Simulation summary

At the DFT-LDA level, aluminum replacing magnesium (12-fold site) in Mg<sub>2</sub>Ge (P4/nmm, no. 129) (1 in 16) (remark: doubtful: it includes the strain energy of another functional's geometry) shows a substitutional energy of 0.20 eV.